| formula | system | theory | remark | log10 of the uptake rate on oxidised W over that on SiO2 (150 °C) | log10 of the uptake rate on oxidised W over that on SiO2 (250 °C) | log10 of the uptake rate on oxidised W over that on SiO2 (350 °C) |
|---|---|---|---|---|---|---|
| a-WO<sub>3</sub> (4.1 OH/nm², model of W native oxide) vs. a-SiO<sub>2</sub> (4.1 OH/nm²) | initial uptake of tetraisopropoxohafnium with no inhibitor, precursor partial pressure 10 Pa | transition-state theory on HSE06-D3(BJ)//r²SCAN+rVV10 (no better than guessing on published processes) | r2SCAN+rVV10 missed its lab check on sticking probabilities; first steps on ideal surfaces, not a film's selectivity; one patch of a glass that a learned potential made; the slab has a lower form; this approach missed its lab check on selectivity; uptake on oxidised W may be too high | 0.0 | 0.0 | 0.0 |